First-principles data

Formula & Symmetry & Case & Theory & Remark & Result & lab value \\
\hline
Fe2Co2Ni3Au5 & Cm & - & EAM (force field) & - & bulk modulus 147 GPa & - \\
GeTaW & No. 189 & - & DFT (PBEsol) & without LO-TO splitting & highest optical phonon frequency at Γ 313 cm⁻¹ & - \\
AsCaCuF & No. 129 & - & PBEsol+U & - & D(E) averaged from about 0.4 eV below to about 0.4 eV above E$_{F}$ 0.385 states/eV per atom & - \\
PbS$_{2}$Sn & No. 1 & Br$_{S}$ center (site 2 of 6), site fraction 1/12 & DFT (PBEsol) & - & lattice parameter a 4.154 Å; b-axis length 7.223 Å; lattice parameter c 10.93 Å; average nearest-neighbor distance at the 6-coordinate dopant site 3.111 Å; ΔV$_{atom}$/V$_{atom}$ 2.590 % & - \\
GeHf$_{2}$ & No. 140 & Sr$_{Hf}$ center, site fraction 1/16 & HSE06 hybrid DFT & - & D(E) averaged from about 0.4 eV below to about 0.4 eV above E$_{F}$ 0.421 states/eV per atom & - \\
SrCuInSe3 & P21/m & (010) surface, 8.1 Å film & r2SCAN meta-GGA & - & surface energy γ 0.43 J/m² & - \\
Al$_{4}$Co$_{2}$CuNi & No. 38 & V$_{Al}$ (q = 0) center (site 1 of 2), 32-atom supercell, referenced to the pure elements & SevenNet-l3i5 (machine-learned potential) & - & defect formation energy 1.02 eV & - \\
KICl2 & C2/c & (001) surface, 8.7 Å film & DFT-LDA & - & electron affinity 4.16 eV & - \\
L12 Ir$_{3}$Ti & - & Ag$_{Ir}$ center, site fraction 1/24 & r2SCAN meta-GGA & - & substitution energy E$_{sub}$ 1.65 eV & - \\
Al$_{3}$Co$_{6}$Ni$_{2}$Pt & No. 2 & - & DFT-LDA & - & D(E) averaged from about 0.4 eV below to about 0.4 eV above E$_{F}$ 1.220 states/eV per atom; spin polarization ratio near the Fermi energy -44.06 %; maximum local spin moment 1.116 μB & - \\
Ga$_{5}$Mg$_{6}$N & No. 167 & - & DFT (PBEsol) & - & bulk modulus 57 GPa & - \\
NiO$_{8}$Pt$_{3}$ & No. 164 & - & rev-vdW-DF2 & - & formation energy from the elements -0.65 eV per atom & - \\
RbNaMg2Bi2 & P4mm & - & GAM & - & average volume per atom 37.0 Å3/atom & - \\
GeRh$_{2}$SiZn$_{4}$ & No. 187 & Au$_{Rh}$ center (next to 3 Ge and 8 Zn), site fraction 1/8 & HSE06 hybrid DFT & - & D(E) averaged from about 0.4 eV below to about 0.4 eV above E$_{F}$ 0.139 states/eV per atom & - \\
GaIn$_{2}$P$_{2}$Sb & No. 8 & (010) face, thickness t = 8.4 Å & GW (G0W0@PBEsol) & - & calculated E$_{g}$ 1.81 eV & - \\
CdHgTe2 & Pnma & (001) surface, 18.0 Å film & DFT (PBEsol) & - & calculated E$_{g}$ 0.79 eV & - \\
AgCoCu$_{5}$ & No. 1 & Pd$_{Cu}$ center (next to 1 Ag, 1 Co and 10 Cu), site fraction 1/20 & HSE06 hybrid DFT & doubtful: it includes the strain energy of another functional's geometry & substitution energy E$_{sub}$ -0.68 eV & - \\
Cu$_{2}$LiSe$_{4}$Ta & No. 111 & - & GW (G0W0@r²SCAN) & - & calculated E$_{g}$ 2.52 eV & - \\
LuSc5IrO12 & P1 & - & DFT (PBEsol) & doubtful: the gap is so narrow that the bands may be inverted & hole effective mass (harmonic mean over directions) 2.451 mₑ & - \\
ZrRu17 & C2/m & close pair & PET-OMAD-S (machine-learned potential) & - & binding energy E$_{b}$ of the defect pair (negative for attraction) 0.174 eV & - \\
ordered Ba$_{0.5}$Ca$_{0.5}$S & No. 194 & (11$\bar{2}$0) face, thickness t = 8.3 Å & r2SCAN meta-GGA & - & electron affinity 1.43 eV & - \\
Cu$_{4}$P$_{2}$Y & No. 136 & (001) face, thickness t = 5.6 Å & HSE06 hybrid DFT & - & D(E) averaged from about 0.2 eV below to about 0.2 eV above E$_{F}$ 0.250 states/eV per atom & - \\
F$_{8}$HfSn$_{2}$ & No. 12 & freestanding sheet, 2-layer & rVV10 & doubtful & conduction-band effective mass 3.07 mₑ & - \\
AlLaZn$_{3}$ & No. 107 & - & r2SCAN meta-GGA & - & lattice parameter a 4.342 Å; lattice parameter c 10.46 Å; ρ 6.098 g/cm^3; average nearest-neighbor distance ⟨d$_{NN}$⟩ 2.689 Å; shortest interatomic distance d$_{min}$ 2.515 Å & - \\
GaIn$_{5}$PSb$_{5}$ & No. 8 & V$_{Sb}$ (q = 0) center (site 2 of 5), 36-atom supercell, referenced to the pure elements & optB88-vdW & doubtful: it includes the strain energy of another functional's geometry & defect formation energy 1.40 eV & - \\
Co$_{4}$ScZn & No. 216 & - & r2SCAN meta-GGA & - & D(E) averaged from about 0.4 eV below to about 0.4 eV above E$_{F}$ 0.880 states/eV per atom; spin polarization ratio near the Fermi energy -53.82 %; maximum local spin moment 1.755 μB & - \\
AlFe$_{2}$Pd$_{8}$ & No. 12 & (001) face, thickness t = 5.8 Å & r2SCAN meta-GGA & - & vacuum work function 4.44 eV & - \\
titanium orthosilicate (TiSiO$_{4}$) & No. 216 & - & DFT (PBEsol) & - & static dielectric constant ε$_{0}$ 4.9 & Ti0.5Si0.5O2 (alloy): static permittivity 23 (sol-gel film calcined at 600 C, 0.5 kHz to 13 MHz, approximate) \\
At$_{2}$Cl$_{2}$Cs$_{2}$Sn & No. 139 & (100) face, thickness t = 5.6 Å & r2SCAN meta-GGA & - & electron affinity 2.29 eV & - \\
Cu$_{2}$Ni$_{3}$Pd$_{2}$ & No. 8 & - & DFT-LDA & - & D(E) averaged from about 0.4 eV below to about 0.4 eV above E$_{F}$ 1.401 states/eV per atom; spin polarization ratio near the Fermi energy -40.86 %; maximum local spin moment 0.550 μB & - \\
Br$_{2}$Cl$_{2}$Re & No. 71 & Br$_{i}$ (q = 0) center, 30-atom supercell, referenced to the pure elements & rVV10 & - & defect formation energy 1.83 eV & - \\
CoMoRuSi$_{3}$ & No. 160 & As$_{Si}$ center (next to 4 Co and 6 Si), site fraction 1/18 & r2SCAN meta-GGA & - & D(E) averaged from about 0.4 eV below to about 0.4 eV above E$_{F}$ 0.327 states/eV per atom & - \\